With r2SCAN, we obtain for MgRhPd$_{6}$ in P4/mmm a ΔE$_{f}$ of -0.20 eV per atom.
Calculations on MnFeSbO$_{6}$ in P4$_{2}$nm with r2SCAN+U shifted to the HSE06 gap yield an ordinary-ray index of refraction at a wavelength of 589 nm of 2.43 and a refractive index n$_{c}$ at 589 nm of 2.59.
With r2SCAN + spin-orbit coupling, we obtain for RbNi$_{2}$Se$_{3}$ in R-3m a spin-orbit-induced spin splitting in the valence band of 0.00 meV, a spin-splitting parameter α of the valence band of 0.00 eV Å, a conduction-band spin splitting Δ$_{c}$ of 0.00 meV and a conduction-band spin-splitting constant α of 0.00 eV Å.
Calculations on MgZrNi in Cmcm with r2SCAN yield an unscreened plasma frequency of 3.75 eV, a v$_{F}$,rms of 4.55 ×10⁵ m/s, a ρ$_{0λ}$ product of 16.6 ×10⁻¹⁶ Ω m², a smallest intraband plasma frequency of 2.69 eV, a ħω_p (max) of 4.36 eV and a ρλ product along the best axis of 12.8 ×10⁻¹⁶ Ω m².
With r2SCAN, we obtain for Sr$_{2}$Cu$_{3}$Zn$_{5}$ in P-4m2 a closest Cu–Cu contact distance of 2.47 angstrom, a d$_{NN}$(Cu–Zn) of 2.47 angstrom, a closest Zn–Zn contact distance of 2.57 angstrom and a d$_{NN}$(Sr–Cu) of 3.27 angstrom.
With r2SCAN, we obtain for CaLaRh$_{2}$ in P4/mmm a 450 nm reflectance of 44 %, a 550 nm reflectance of 48 %, a 633 nm reflectance of 54 % and a 650 nm reflectance of 55 %.
With r2SCAN, we obtain for Sc$_{2}$Pd$_{9}$Bi in P4/mmm a theoretical VBM–CBM gap of 0.00 eV.
With r2SCAN+rVV10, we obtain for CsRbAu$_{2}$Se$_{2}$ in Amm2 a modulus of the rubidium nuclear quadrupole coupling e²Qq/h of 16.3 MHz and a Rb NQR frequency ν$_{NQR}$ (highest line) of 8.57 MHz.
Calculations on LaIr$_{4}$Ga$_{6}$ in P-6m2 with r2SCAN yield an ε′(633 nm) of -4.3 and an optical dielectric constant (imaginary part, 633 nm) of 22.
With r2SCAN, we obtain for BaZn$_{2}$GaP in I4mm a lightness in the CIE L*a*b* color space of 76, an a* of -3, a CIELAB yellow-blue coordinate b* of 1 and a C* of 3.
Calculations on Ti2O3F in Pnnm with r2SCAN+U yield a linear pressure coefficient of E$_{g}$ of -10.8 meV/GPa, a theoretical ∂E$_{g}$/∂(ln V) of 2.34 eV, a theoretical derivative of the smallest direct gap with respect to ln V of 1.38 eV, a fractional change in magnetic moment per fractional change in volume of 1.60 and a bulk modulus under hydrostatic loading of 216 GPa.
With r2SCAN, we obtain for UCuPN in P4/nmm a volume of 14.4 A^3/atom.
With r2SCAN, we obtain for Sr$_{2}$RhZn$_{3}$Ge$_{4}$ in P-4m2 (remark: metallic, and in good metals electrons carry most of the heat) a Pugh's ductility index (B/G) of 2.49, a longitudinal sound velocity of 4.15 km/s, a shear sound velocity of 2.13 km/s, a mean sound velocity v$_{m}$ of 2.38 km/s, a characteristic Debye temperature Θ of 262 K and a minimum lattice contribution to the thermal conductivity of 0.64 W/mK.
With r2SCAN, we obtain for NbSi in P2$_{1}$3 (remark: metallic, and in good metals electrons carry most of the heat) a κ$_{e}$ (Wiedemann–Franz, 300 K) of 22 W/mK, a Pugh's ductility index (B/G) of 2.17, a longitudinal sound velocity of 6.85 km/s, a shear sound velocity of 3.66 km/s, a mean sound velocity v$_{m}$ of 4.09 km/s, a characteristic Debye temperature Θ of 483 K and a minimum lattice contribution to the thermal conductivity of 1.2 W/mK.
With r2SCAN, we obtain for Ti$_{3}$NbN in Pm-3m a Ti 3d projected DOS at the Fermi level (states/eV per Ti atom) of 0.56, a Nb 4d projected DOS at the Fermi level (states/eV per Nb atom) of 0.60 and a N 2p projected DOS at the Fermi level (states/eV per N atom) of 0.018.
With r2SCAN, we obtain for Ti$_{5}$ZnGa$_{3}$ in P6$_{3}$/mcm a magnetic moment of 0.00 μB per atom.